Calculated properties

compound; symmetry; functional; r2SCAN+SOC band gap [eV]
cubic Ba₂CePtO₆; Fm3̄m; r2SCAN with spin–orbit coupling; 1.38